HfO2, tetragonal, S.G. P42/nmc, cation sites 12.5% Al and 12.5% Ta, stress-free, one quasi-random Hf24Al4Ta4O64 cell by HSE06 on r²SCAN+rVV10 geometries (remark: not checked against measurements; the tetragonal cell is distorted, and is tetragonal only on average) -> calculated band-gap energy (counting any defect levels) 5.26 eV
silicon-doped Hf0.5Zr0.5O2 in the polar Pca2_1 phase, Si on 6.25% of cation sites, (001) film at -2% biaxial strain, one quasi-random Hf15Zr15Si2O64 cell by LDA (remark: not checked against measurements) -> calculated band-gap energy (counting any defect levels) 3.93 eV
ZnO (wurtzite), Ca content 8.33% of cation sites, (0001) film at 0% biaxial strain, one quasi-random Zn44Ca4O48 cell by r2SCAN (remark: the same calculation in HSE06 missed its lab check) -> calculated band-gap energy (counting any defect levels) 1.50 eV
Li-Si co-doped wurtzite AlN with 4.17% Li and 8.33% Si on the cation sites, stress-free, one quasi-random Al42Si4Li2N48 cell by HSE06 (remark: this method missed its lab check) -> calculated band-gap energy (counting any defect levels) 4.68 eV